Computed values

TM gives magnesium replacing titanium (Mg_Ti) in LiNbO3-type ZnTiO3 [R3c, rhombohedral] (25% Mg-doped) a net spin magnetisation per cell of 1.998 μB and a largest atomic spin magnetic moment of 0.337 μB.

mBEEF gives tantalum replacing antimony (Ta_Sb) (5-fold site) in stibnite Sb2S3 [Pnma, orthorhombic] (1 of 16 replaced) (remark: doubtful: the moment doesn't fit the electron count, so bands are partly filled on this k-mesh) a net spin magnetisation per cell of 0.887 μB and a largest atomic spin magnetic moment of 0.541 μB.

r2SCAN+D3(BJ) gives Re substituting for In (site 1 of 2) in epsilon-InSe [P-6m2] (25% Re) (remark: doubtful) a net spin magnetisation per cell of 0.285 μB and a largest atomic spin magnetic moment of 0.195 μB.

r2SCAN+D3(BJ)-ATM gives tungsten replacing niobium (W_Nb) in Cs5Nb2S4Cl9 [Immm, orthorhombic] (1 of 4 replaced) a net spin magnetisation per cell of 1 μB and a largest atomic spin magnetic moment of 0.193 μB.

r2SCAN gives a neutral manganese interstitial (Mn_i) in CaMnF6 [R-3, rhombohedral] (32-atom host supercell) a net spin magnetisation per cell of 19 μB and a largest atomic spin magnetic moment of 4.132 μB.

PBEsol gives a neutral vacancy on the oxygen sublattice (V_O) (3-fold site) in RbAmCO5 [P6_3/mmc, hexagonal] (48-atom host supercell) a net spin magnetisation per cell of 24 μB and a largest atomic spin magnetic moment of 3.364 μB.

r2SCAN predicts that a neutral Ti-on-Rh antisite in Ti2Fe2IrRhAl2 [P-4m2] (32-atom cell) (remark: doubtful) has a net spin magnetisation per cell of 1.012 μB and a largest atomic spin magnetic moment of 0.765 μB.

r2SCAN gives N substituting for O (site 6 of 7) in La3TaO7 [P-1] (1 in 28) a net spin magnetisation per cell of 1 μB.